PBE predicts that TiW₅ (Cmmm) has a calculated energy band gap of 0.00 eV.
GW (G0W0 from PBE) gives SiGeO4 (I-4m2) a calculated energy band gap of 5.47 eV.
LAK gives Mo₄N₅Y (P4/mmm) a calculated energy band gap of 0.00 eV.
HSE06 gives MgMnF4 (Cmmm) a calculated energy band gap of 5.05 eV.
AM05 predicts that Ga3AlN4 (P-43m) (+1% biaxial strain in the (001) plane) has a calculated energy band gap of 2.25 eV. In the lab, Al0.25Ga0.75N (alloy, amorphous) shows an optical gap of 4.1 eV (film, from transmission cutoff near 300 nm, UV-visible transmission).
TASK predicts that ordered Ga₀.₅Al₀.₅As (P3m1) has a calculated energy band gap of 1.79 eV.
vdW-DF-C09 predicts that F₂HfI₂ (Cmmm) (at 1.5 GPa) has a calculated energy band gap of 1.16 eV.
HSE06@PBE predicts that ordered Cd₀.₅Zn₀.₅S (P4̄m2) (-4.5% [100] uniaxial strain) has a calculated energy band gap of 2.19 eV.
PBEsol predicts that RuCo (P3m1) (+0.8% uniaxial strain along [0001]) has a calculated energy band gap of 0.00 eV.
HSE03 predicts that ZnNb2Se6 (P42/mnm) has a calculated energy band gap of 0.00 eV.
HSE06@PBE gives MgGeO2 (P4mm) (at 3 GPa) a calculated energy band gap of 2.18 eV.
HSE06 gives a two-dimensional structure of HfS₂Se₂Sn a calculated energy band gap of 0.46 eV.
HSE06@PBE predicts that ordered Ge₁.₅Si₁.₅N₄ (R3) has a calculated energy band gap of 4.61 eV.
r2SCAN gives PtSb (F4̄3m) a calculated energy band gap of 0.00 eV. As measured, PtSb (B8_1, P63/mmc) has a band gap of 0 eV (a metal, no gap).
HSE06 gives GeHfN₄O₂Si₂ (P1) (at the lattice parameters of TiGeSi₂N₄O₂) a calculated energy band gap of 5.19 eV.
HSE06 predicts that AsBa₂Br₂Cs (P6̄m2) (+1.5% equibiaxial strain in (0001)) has a calculated energy band gap of 1.53 eV.